Simulation summary

Task: estimate the RPBE//r²SCAN+rVV10 result for the ligand transfer F* + SiBr4 → Br* + SiFBr3, which hands Br to a top Zn atom (originally bonded to 4 F and 1 O) on surface-fluorinated wurtzite ZnO(101̄0), θ(F) = 11.9 nm⁻² (surface area of 1.34 nm² per cell) (remark: r2SCAN+rVV10 missed its lab check on barriers; the surface is metastable, as it has a lower form).
Answer: intrinsic barrier from the adsorbed state 0.82 eV, E_TS relative to the separated reactants 1.28 eV, reverse barrier from the adsorbed products 1.83 eV and largest cumulative energy rise from any state to a later one on the reaction and desorption pathway 1.28 eV